scalar-relativistic ωB97M-V run on neutral Cr atom interacting with a neutral Pb atom in vacuum, lowest electronic state found, relative to the separate atoms (remark: not checked against measurements; lacks spin-orbit coupling, which matters here) finished: pair potential V(r) at r = 1.6 Å = 16.58 eV, pair potential V(r) at r = 1.8 Å = 6.692 eV, pair potential V(r) at r = 2 Å = 2.266 eV, pair potential V(r) at r = 2.2 Å = 0.216 eV, pair potential V(r) at r = 2.4 Å = -0.792 eV
PBEsol ΔSCF on HSE06 geometries run on SiO₂ on (110) silicon (model 2), O atom (bonded to 2 Si at 1.62 to 1.65 Å with an angle of 150°; 3.5 Å from the defect's centre; 0.1 Å into the amorphous SiO2 from the interface) at a Si dangling bond (backed by three Si, a centre of the Pb family) (charge 0; spin moment 1 μB; 1.2 Å into the Si from the interface) in a stack (remark: atoms' shifts narrowly missed their lab check; one small model of the interface; the mean of any spin-split line) finished: O 1s binding energy shift with respect to the same atom without the defect = -0.01 eV
HSE06 run on c-BN, interstitial B, in its lowest form at each charge (remark: not checked against measurements) finished: formation energy change ΔE_form of the defect in charge state 0 for a -1.5% hydrostatic change in cell volume = 471 meV, formation energy change ΔE_form of the defect in charge state 0 for a +1.5% hydrostatic change in cell volume = -461 meV, strain-induced change in formation energy of the defect in charge state 0, most favourable orientation, (001) biaxial strain of -2% = 597 meV, strain-induced change in formation energy of the defect in charge state 0, most favourable orientation, (001) biaxial strain of +2% = -1143 meV, ΔE_form (-1% strain, uniaxial stress ∥ [110], q = 0, most stable orientation) = 106 meV, ΔE_form (+1% strain, uniaxial stress ∥ [110], q = 0, most stable orientation) = -297 meV
harmonic transition-state theory on r2SCAN+rVV10//rev-vdW-DF2 run on δ-Ni₂Si(100) (axes b < a < c), Ni-terminated: cyclo[CH(SiCl₂)CHCHCHCH]* → cyclo[CH(SiCl)CHCHCHCH]* + Cl* (remark: the same calculation in rev-vdW-DF2 missed its lab check on barriers) finished: lg(k_fwd/s⁻¹) at 200 °C = 9.1, lg(k_fwd/s⁻¹) at 300 °C = 9.7, lg(k_fwd/s⁻¹) at 400 °C = 10.2, base-10 logarithm of the per-site reverse rate constant in s⁻¹ at 300 °C and unit coverages = 8.4
r2SCAN ΔSCF on HSE06 geometries run on (110)Ge/GeO₂ structure, Ge atom (bonded to 4 O at 1.73 to 1.75 Å; 1.2 Å into the amorphous GeO2 from the interface) in a stack (remark: atoms' shifts narrowly missed their lab check; one small model of the interface; includes this model's interface dipole) finished: Ge 2p BE shift (reference: mean Ge⁰ peak position inside the Ge layer) = 1.77 eV
r2SCAN molecular dynamics run on uncovered (-111) face of HfO₂ in the monoclinic phase, one impact of a neutral 35 eV Ar atom, incident along the normal, aimed at a point 0.1 Å from the middle of the widest gap between the top atoms, on a line that passes 0.30 Å from O 2.0 Å below the top and 1.78 Å from Hf 1.5 Å below the top, slab at 0 K, depths below the host's highest atom, negative above it (remark: one trajectory, not a mean) finished: total kinetic energy of the slab atoms after 200.7 fs = 10.91 eV
r²SCAN run on polar orthorhombic (Pca21) ZrO2 with Mg on 6.25% of the cation sites and compensating vacancies on 3.12% of the O sites, (111) film at 0% biaxial strain, one quasi-random Zr30Mg2O62 cell (remark: not checked against measurements) finished: one third of the trace of the optical dielectric tensor = 4.87
r²SCAN run on O interstitial defect in amorphous InGaZnO₄, at a site where it rests at charge 0 as a peroxide ion, with O bonded to Ga at 1.91 Å, Ga at 2.08 Å, and O bonded to Zn at 2.00 Å, In at 2.17 Å (remark: a learned potential made the glass; not checked against measurements, and a related check on crystals missed; one site in one model; includes a lasting rearrangement of the glass) finished: (0/-2) thermodynamic transition level above the valence band edge = 0.43 eV